First-principles data

When Zr4Ti4CN (space group C2/m) is calculated with PET-OMat-S (machine-learned potential), the G_Hill is 35.67 GPa, the Young's modulus (Voigt–Reuss–Hill average) is 96.75 GPa, the isotropic Poisson ratio (VRH) is 0.356, the polycrystalline longitudinal sound velocity is 5.284 km s⁻¹, the polycrystalline shear wave velocity is 2.496 km s⁻¹ and the Debye temperature (elastic) is 325.9 K.